DFT results

In2VTe4 in P-3m1 by r2SCAN+rVV10 => √⟨u_c²⟩ of In at 298 K 0.119 Å, square root of the mean-square displacement (MSD) of In along an axis normal to c at 298 K 0.134 Å, √⟨u_c²⟩ of V at 298 K 0.111 Å, square root of the mean-square displacement (MSD) of V along an axis normal to c at 298 K 0.108 Å, √⟨u_c²⟩ of Te at 298 K 0.121 Å, square root of the mean-square displacement (MSD) of Te along an axis normal to c at 298 K 0.118 Å